Computed values

Compound, Space group, System, Functional, Remark, Result
TiRh7, Fm-3m, -, r2SCAN meta-GGA, -, density 11.54 g/cm³; energy above competing phases -18 meV/atom; cohesive energy 5.70 eV/atom; states at Fermi level 0.79 per eV per atom
ZrTi3C2, P-3m1, -, r2SCAN meta-GGA, the magnetic order is undecided, net magnetic moment 0.07 μB/atom
La4AgO7, P-1, -, HSE06 hybrid DFT, -, volume 15.9 Å³/atom
langasite-type La3Ga5SnO14, -, -, DFT (PBEsol), -, net magnetic moment 0.00 μB/atom
Ta4NbGe3, I4/mcm, (111) surface, r2SCAN meta-GGA, -, surface energy 2.14 J/m2
Ti3N, R-3c, dilute Be solute, r2SCAN meta-GGA, -, heat of solution of Be 1.18 eV; heat of solution of Be at saturation 1.57 eV; change of volume by one atom of Be 8.0 Å³
Mg2HgSe3, Cc, Sn replacing Hg, "the study of a defect (r2SCAN, against HSE06's band edges)", -, "defect's formation energy in mid-gap, under the growth that favours it 0.44 eV"
Y3Au4Ga7, C2/m, (51-2) face, the study of adsorption in HSE06+D4 (starting from r2SCAN's structures), -, adsorption energy of H by HSE06+D4 -0.32 eV; adsorption energy of CO by HSE06+D4 -0.93 eV; adsorption energy of H less that of CO by HSE06+D4 0.61 eV
MgZrN2, R-3m, -, r2SCAN+rVV10, -, density 5.23 g/cm³; energy above competing phases 11 meV/atom; cohesive energy 6.01 eV/atom
SrAcRh, R-3m, -, rev-vdW-DF2, -, formation energy -0.41 eV/atom
1T''-vanadium(IV) telluride, -, -, r2SCAN+rVV10, the magnetic order is undecided, largest atomic moment 1.78 μB; magnetisation 0.22 T; size of the spin polarisation at Fermi level 50 %; lead of parallel spins over the best other order 3 meV per magnetic atom
CaLaGe2, Amm2, -, r2SCAN meta-GGA, -, density 5.21 g/cm³; energy above competing phases 44 meV/atom; cohesive energy 4.27 eV/atom; states at Fermi level 0.65 per eV per atom
Ga3SiCN3, Pmn21, -, HSE06 hybrid DFT, -, computed least direct gap 3.45 eV
Ag2CdGeTe4, I-4, -, HSE06+D3, -, net magnetic moment 0.00 μB/atom
Cd2TeSe, P-4m2, Sn on Se's site, "the study of a defect (r2SCAN+rVV10, along one configuration coordinate)", -, "width of the defect's emission band at half its height, at 300 K 0.27 eV; defect's Huang-Rhys factor 17.7"
ZnInAlO4, Cmcm, -, DD-r2SCANH with spin-orbit coupling, -, computed band gap 4.67 eV